DFT results

[r2SCAN] rhombohedral Pd9Mg2Y [R-3m]: electric field gradient V_zz at Y = 8.25 ×10²¹ V/m², η_Q(Y) = 0.00, electric field gradient V_zz at Mg = 0.14 ×10²¹ V/m², η_Q(Mg) = 0.00, absolute value of the nuclear quadrupole coupling constant of magnesium = 0.684 MHz, highest nuclear quadrupole resonance frequency of magnesium = 0.205 MHz
[r2SCAN shifted to the HSE06 gap+SOC] hexagonal PbS [P6_3mc]: calculated onset energy in excess of the band gap E_g = 0.17 eV, direct-transition absorption onset at α = 10 × 10⁴ cm⁻¹ = 1.96 eV, direct optical absorption coefficient α at λ = 589 nm = 17 per μm, theoretical maximum power conversion efficiency of a 0.5 μm thick solar cell from direct absorption = 9.3 %
[r2SCAN] MnAu3Zn4 [I4/mmm]: bare plasma frequency ω_pl = 7.18 eV, RMS Fermi velocity = 11.8 ×10⁵ m/s, λ × ρ_0 = 11.8 ×10⁻¹⁶ Ω m², ω_p,min = 6.44 eV, maximum plasma energy ħω_p = 7.52 eV, ρλ along the most favorable axis = 10.6 ×10⁻¹⁶ Ω m²
[r2SCAN] Ni6IrCu2 [C2/m]: ΔH_f = 0.11 eV/atom
[r2SCAN] tetragonal ZnCu4Ca2Ge3 [P-4m2]: average partial charge on calcium by Bader partitioning = 1.41 e, average partial charge on copper by Bader partitioning = -0.32 e, average partial charge on zinc by Bader partitioning = 0.05 e, average partial charge on germanium by Bader partitioning = -0.53 e
[r2SCAN shifted to the HSE06 gap] trigonal CeCaLi6O6 [P-31c]: direct-transition absorption onset at α = 1 × 10⁴ cm⁻¹ = 4.71 eV, calculated onset energy in excess of the band gap E_g = 0.19 eV, direct-transition absorption onset at α = 10 × 10⁴ cm⁻¹ = 5.03 eV, direct optical absorption coefficient α at λ = 589 nm = 0.00 per μm, theoretical maximum power conversion efficiency of a 0.5 μm thick solar cell from direct absorption = 0.0 %
[r2SCAN] orthorhombic Pd8Mn2Te [Immm]: electric field gradient V_zz at Mn = -0.83 ×10²¹ V/m², η_Q(Mn) = 0.67, absolute value of the nuclear quadrupole coupling constant of manganese = 6.65 MHz, highest nuclear quadrupole resonance frequency of manganese = 1.86 MHz, electric field gradient V_zz at Te = 10.0 ×10²¹ V/m², η_Q(Te) = 0.84
[r2SCAN+rVV10] triclinic KCmCl4 [P-1]: magnitude of the Cm spin magnetic moment with spin-orbit coupling = 6.49 μ_B
[r2SCAN] orthorhombic Ni3Y2 [Cmce]: imaginary dielectric function ε_2 (interband only) at 3 eV = 12, imaginary dielectric function ε_2 (interband only) at 5 eV = 5.5
[r2SCAN] tetragonal RhSc3O [I4/mcm]: imaginary dielectric function ε_2 (interband only) at 3 eV = 11, imaginary dielectric function ε_2 (interband only) at 5 eV = 7.6
[r2SCAN+U] M-type hexaferrite Fe12BaO19: opposite-spin valence band edge below the VBM = 0.36 eV, onset of opposite-spin states above the bottom of the conduction band = 0.33 eV
[r2SCAN+U] orthorhombic MgCu3K4F12 [Cmmm]: distance between the nearest copper and fluorine atoms = 1.93 Å, distance between the nearest magnesium and fluorine atoms = 1.94 Å, distance between the nearest potassium and fluorine atoms = 2.77 Å
[r2SCAN] monoclinic In3Ag2Sr2 [C2/m]: density of states at the Fermi level = 0.41 per eV per atom
[r2SCAN] Ti4NbB6 [Cmmm]: imaginary dielectric function ε_2 (interband only) at 3 eV = 16, imaginary dielectric function ε_2 (interband only) at 5 eV = 8.9
[r2SCAN] Sr6MgTe8O22 [P1]: ΔH_f = -1.93 eV/atom
[r2SCAN+rVV10] tetragonal PtRb2Cl4 [P4/mmm]: electron occupation of the 4p subshell per rubidium atom = 6.0, occupied Rb 4p band center relative to the valence band maximum = -9.53 eV, electron occupation of the 5d subshell per platinum atom = 8.6, occupied Pt 5d band center relative to the valence band maximum = -1.47 eV, electron occupation of the 3p subshell per chlorine atom = 5.5, occupied Cl 3p band center relative to the valence band maximum = -2.71 eV